Formula & Symmetry & System & Method & Remark & γ_surf [J m⁻²] \\
\hline
Mo4KO6 & P4/mbm & (310) slab & DFT-r2SCAN & - & 1.4 \\
ZnSi2PN5 & Cm & (100) slab & DFT-r2SCAN & may be polar & 2.3 \\
CdGaAlSiAs4 & P-421m & (103) surface & DFT-r2SCAN & - & 0.8 \\
Sn4Pd4Na & I4/m & (100) slab & DFT-r2SCAN & perhaps lowered by a distortion & 0.6 \\
Ni8MgCa3O16 & Pm & (100) slab & DFT-r2SCAN & - & 1.4 \\
Mg2SeS & P-4m2 & (201) surface & DFT-r2SCAN & - & 0.8 \\
AlTaSi & Fdd2 & (113) slab & DFT-r2SCAN & - & 2.2 \\
Tl3AsSe3 & P2_13 & (210) slab & r2SCAN+rVV10 & - & 0.4 \\
HfScPS2 & P3m1 & (11-20) slab & DFT-r2SCAN & - & 1.0 \\
PtLi2Sb & F-43m & (110) slab & DFT-r2SCAN & - & 0.7 \\
Cs3AsTe3 & P21/c & (10-1) surface & r2SCAN+rVV10 & - & 0.3 \\
Ni2CoFe4 & R-3m & (10-17) slab & DFT-r2SCAN & - & 2.2 \\